DFT results

| Formula | Symmetry | Functional | Result |
|---|---|---|---|
| ScZr3Sn2C2 | P3m1 | PBEsol+SOC | ρ (I ∥ a) at 300 K 16 micro-ohm cm; c-axis resistivity at 300 K 49 micro-ohm cm |
| ScPdGa | Pnma | DFT (r2SCAN) | ρ (I ∥ a) at 300 K 35 micro-ohm cm; b-axis resistivity at 300 K 37 micro-ohm cm; c-axis resistivity at 300 K 48 micro-ohm cm |
| Ta5Mo4Mn | P4/mmm | PBEsol+SOC | ρ (I ∥ a) at 300 K 4.8 micro-ohm cm; c-axis resistivity at 300 K 7.5 micro-ohm cm |
| ScHfB4 | P6/mmm | PBEsol+SOC | ρ (I ∥ a) at 300 K 6.6 micro-ohm cm; c-axis resistivity at 300 K 7.6 micro-ohm cm |
| Ti3Ir2Ga3 | P-62m | PBEsol+SOC | ρ (I ∥ a) at 300 K 120 micro-ohm cm; c-axis resistivity at 300 K 57 micro-ohm cm |
| Nb3AsTe3 | P63/m | PBEsol+SOC | ρ (I ∥ a) at 300 K 160 micro-ohm cm; c-axis resistivity at 300 K 54 micro-ohm cm |
| FePt2 | I4/mmm | DFT-PBEsol | ρ (I ∥ a) at 300 K 3.9 micro-ohm cm; c-axis resistivity at 300 K 5.3 micro-ohm cm |
| MgRh4Ga3 | R-3m | DFT (r2SCAN) | ρ (I ∥ a) at 300 K 4.3 micro-ohm cm; c-axis resistivity at 300 K 4.6 micro-ohm cm |
| CaCu5-type LaCu5 | - | DFT (r2SCAN) | ρ (I ∥ a) at 300 K 33 micro-ohm cm; c-axis resistivity at 300 K 14 micro-ohm cm |
| Mg2Pt5B | I4mm | PBEsol+SOC | ρ (I ∥ a) at 300 K 16 micro-ohm cm; c-axis resistivity at 300 K 20 micro-ohm cm |
| CaMg5Ga2 | Immm | DFT (r2SCAN) | ρ (I ∥ a) at 300 K 15 micro-ohm cm; b-axis resistivity at 300 K 17 micro-ohm cm; c-axis resistivity at 300 K 14 micro-ohm cm |
| TaRu7 | P-6m2 | DFT (r2SCAN) | ρ (I ∥ a) at 300 K 28 micro-ohm cm; c-axis resistivity at 300 K 18 micro-ohm cm |